First-principles data

Crystal; Symmetry; Case; Method; Remark; Surface energy σ [J/m2]
(101) Ti₂Ag surface; I4/mmm, No. 139; 14.1 Å thick film; EAM (force field); -; 1.36
(001) Ba₂Se₃ surface; P1̄, No. 2; 13.0 Å thick film; GAM; -; 0.16
(101) SrMg₃La₂ surface; P4/mmm, No. 123; 15.1 Å thick film; MS1; doubtful: it includes the strain energy of another functional's geometry; 0.79
(0001) MoPt₃Ni₃ surface; P6₃/m, No. 176; 8.6 Å thick film; PBEsol; -; 2.10
(100) Y₃Ni₂Si₂ surface; Immm, No. 71; 4.0 Å thick film; r2SCAN; -; 1.53
VNi2Ga; P4/mmm; (110) surface, 7.4 Å film; vdW-DF-cx; doubtful: it includes the strain energy of another functional's geometry; 2.16
(010) Ta₄Ga₂N surface; Pbam, No. 55; 14.7 Å thick film; HSE06; doubtful: it includes the strain energy of another functional's geometry; 2.94
(100) Ca₃Ir₂B surface; C2/c, No. 15; 4.5 Å thick film; r2SCAN; -; 0.99
(001) vanadium(III) oxyfluoride surface; P4₁2₁2, No. 92; 9.1 Å thick film; WC; doubtful: it includes the strain energy of another functional's geometry; 1.29
(100) KBiO₂ surface; C2/c, No. 15; 12.8 Å thick film; PBEsol; -; 0.46
(110) WMoGe₄ surface; P4/mmm, No. 123; 4.7 Å thick film; HSEsol; doubtful: it includes the strain energy of another functional's geometry; 2.05
(112̄0) Mg₂Cd₂S₃Te surface; P3m1, No. 156; 6.3 Å thick film; r²SCAN+D3(BJ); -; 0.53
ZrTi3N4; I4/mmm; (100) surface, 6.5 Å film; r²SCAN+rVV10; -; 1.70
HgSnSe; P3m1; (11-20) surface, 6.2 Å film; PBEsol; -; 0.26
(100) Rh₃Pt surface; I4/mmm, No. 139; 3.8 Å thick film; PBEsol; -; 2.69
(112̄0) Ti₂Ru₄PtAl₃ surface; R3m, No. 160; 4.3 Å thick film; r2SCAN; -; 2.48